formula, case, method, remark, result
amorphous SiO2 with 4.1 OH per nm², "MoO2Cl2 adsorbed on a full inhibitor layer of 2,2,6,6-tetramethyl-3,5-heptanedione (enol) (bound by Hthd + OH* → C11H19O2* + H2O; 1.4 per nm²), 1.45 nm² cell", transition-state theory on ωB97M-V//r²SCAN+rVV10, not checked against measurements; one patch of a glass that a learned potential made; the reference layer relaxed to a lower form; the slab has a lower form; with estimated vibrations, Arrhenius activation energy of molecular desorption at 400 °C 0.73 eV; log10 of the first-order rate constant for molecular desorption in s⁻¹ at 250 °C 10.5; log10 of the first-order rate constant for molecular desorption in s⁻¹ at 400 °C 12.1; log10 of the first-order rate constant for molecular desorption in s⁻¹ at 550 °C 13.0
(0001) surface of β-Si3N4 with 6.0 OH and 6.0 NH groups per square nanometre, "bis(dimethylamino)dimethylsilane adsorbed, 1.50 nm² cell", transition-state theory on ωB97M-V//r²SCAN+rVV10, not checked against measurements; the slab has a lower form, Arrhenius activation energy of molecular desorption at 250 °C 0.88 eV; log10 of the first-order rate constant for molecular desorption in s⁻¹ at 150 °C 7.7; log10 of the first-order rate constant for molecular desorption in s⁻¹ at 250 °C 9.8; log10 of the first-order rate constant for molecular desorption in s⁻¹ at 350 °C 11.1; log10 of the first-order rate constant for molecular desorption in s⁻¹ at 450 °C 12.1